α-AlF3(01-12) at the pentacoordinated surface site, reaction Al* + 3 F* → Al vacancy + AlF3(g) at a top Al atom (originally bonded to 5 F), surface unit cell of 1.92 nm² by ωB97M-V//r2SCAN+rVV10 (remark: not checked against measurements) => desorption energy of the etch product 5.46 eV
fluorinated α-Al2O3(0001), with 15.3 F per nm², reaction Al(HCOO)* + 2 F* → Al vacancy + AlF2(HCOO)(g) at a top Al atom (originally bonded to 3 O and 3 F), 1.37 nm² cell by ωB97M-V//r2SCAN+rVV10 (remark: not checked against measurements) => desorption energy of the etch product 3.79 eV